| Crystal | Space group | Functional | Result |
|---|---|---|---|
| orthorhombic F6 Rb1 Sc1 Sr1 | Imma | r2SCAN meta-GGA | Rb 4p PDOS per atom integrated over occupied states 6.0; occupied Rb 4p band centre relative to the VBM -6.74 eV; Sc 3d PDOS per atom integrated over occupied states 1.0; occupied Sc 3d band centre relative to the VBM -2.27 eV; F 2p PDOS per atom integrated over occupied states 5.7; occupied F 2p band centre relative to the VBM -1.28 eV |
| Sr2AuGa3Ge4 | P-4m2 | r2SCAN meta-GGA | Ge 4s PDOS per atom integrated over occupied states 1.4; barycentre of the filled part of the Ge 4s band referenced to the Fermi energy -8.58 eV; Ge 4p PDOS per atom integrated over occupied states 3.0; barycentre of the filled part of the Ge 4p band referenced to the Fermi energy -3.37 eV |
| triclinic C11H13FN2O5 | P-1 | r²SCAN+rVV10 | C 2p PDOS per atom integrated over occupied states 2.5; occupied C 2p band centre relative to the VBM -5.22 eV; H 1s PDOS per atom integrated over occupied states 0.6; occupied H 1s band centre relative to the VBM -5.58 eV; O 2p PDOS per atom integrated over occupied states 4.6; occupied O 2p band centre relative to the VBM -3.37 eV |
| TlHgRhF6 | P312 | r2SCAN meta-GGA | Rh 4d PDOS per atom integrated over occupied states 7.0; occupied Rh 4d band centre relative to the VBM -1.89 eV; F 2p PDOS per atom integrated over occupied states 5.6; occupied F 2p band centre relative to the VBM -4.38 eV |